Computed values

HSE06+D3 gives C18H12N4 in P-1 (-1.5% biaxial strain in the (001) plane) a calculated Eg^dir of 2.298 eV.
SCAN+rVV10 predicts that C₄Te₆ in P2₁/c (pressure: 2 GPa) has a volume per atom of 24.2 Å3/atom.
MACE-MPA-0 (machine-learned potential) gives Ni₃AgSn₂Sb in Cm ((100) plane strained biaxially by -1.5%) a volume per atom of 17.6 Å3/atom.
HSE12s gives rutile VO₂ ([110], [001] shear strain component = +3.38%) (remark: doubtful: the cells may be in different spin or electronic states, so their differences needn't come from the stated change) a largest atomic spin magnetic moment of 0.909 μB.
MS1 predicts that Mg2SiGeP2As2 in P1 (P1 order with 50% unlike pairs) (remark: doubtful: it includes the strain energy of another functional's geometry) has an E_form of -0.39 eV per atom.
SevenNet-0 (machine-learned potential) gives K₂OsRuF₁₂ in C2 (remark: without LO-TO splitting) a highest-frequency Γ mode without LO–TO splitting of 625 cm^-1.
TPSS predicts that W2FeB2 in P4/mbm (+0.5% uniaxial strain along [001]) has a net magnetization of 0.35 Bohr magnetons per atom.
MACE-MPA-0 (machine-learned potential) gives SrNi₂GaAl in I4̄m2 a compression modulus of 66 GPa.
In experiments on unstrained Cu2ZnGeSe4 (tetragonal), the band gap is 1.63 eV. DFT-HSE06 gives stannite Cu₂ZnGeSe₄ in I4̄2m ((110) plane strained biaxially by +2.25%) a calculated energy gap of 0.72 eV.
DFT-PBEsol gives CoNiPd₄ in Amm2 a net magnetization of 0.70 Bohr magnetons per atom.
SevenNet-0+D3(BJ) (machine-learned potential) gives Al₃GaP₄S₁₂Se₄ in P1 an E_form of -0.56 eV per atom.
DFT-HSE06 predicts that Ni3Cu2Al in C2/m has a calculated energy gap of 0.00 eV.
OFR2 gives CuInSn₂O₆ in R3 (+1% uniaxial strain parallel to [112̄0]) (remark: doubtful: the average over energy may be far from the value at the Fermi level itself, and can even change the other way) an electronic density of states near the Fermi level (within about 0.2 eV) of 0.723 states/eV per atom.
MS2 gives 3R-NbS₂ (pressure: 4 GPa) a reflectance R at λ = 589 nm of 25.78 %, a n at 589 nm of 3.024, an extinction coefficient at 589 nm of 0.327, a n at 193 nm of 1.912 and an extinction coefficient at 193 nm of 2.337.
DFT (LDA) predicts that HfZrCo2Zn2 in Amm2 (+3% shear strain between [010] and [100]) has a calculated energy gap of 0.00 eV.
DFT-HSE06 predicts that AlB2 in P6/mmm (-2% uniaxial strain along [1-100]) has a calculated energy gap of 0.00 eV.
MACE-MPA-0 (machine-learned potential) predicts that LiYbSn in P-6m2 has a compression modulus of 36 GPa.
optB86b-vdW gives PbTi₂GeO₆ in Fm3̄m (pressure: 8 GPa) (remark: doubtful) an electron effective mass of 0.63 mₑ.
PET-MAD-S 1.6 (machine-learned potential) gives SrPdAs in P6̄m2 an elastic stiffness coefficient c44 of 30.02 GPa, a Voigt-Reuss-Hill Poisson ratio ν_VRH of 0.314, an aggregate compressional wave velocity VP of 4.123 km/s, a transverse acoustic velocity vT in polycrystalline form of 2.146 km/s and a Debye temperature from elastic constants of 249.1 K.
DFT (LDA) predicts that Pb₄Se₅S in C2/m has an electronic density of states near the Fermi level (within about 0.2 eV) of 0.342 states/eV per atom.
DFT-r2SCAN predicts that TlCu₃Se₂ in C2/m ((001) plane strained biaxially by +1.5%) has a strain energy of 1.752 meV atom⁻¹ and a mean in-plane normal stress in the tension-positive convention of 0.924 GPa.
DFT-r2SCAN predicts that alpha-AgGaO2 in R-3m (+0.8% uniaxial strain along [0001]) has an electron effective mass of 0.34 mₑ.
PET-OMat-S (machine-learned potential) predicts that SrCoAlO6 in P-31c has a lowest zone-centre optic mode frequency (negative when imaginary) of 74.52 cm^-1.
DFT-PBEsol gives Rh₃Zn₂In in P4/mmm (remark: without LO-TO splitting) a highest-frequency Γ mode without LO–TO splitting of 223 cm^-1.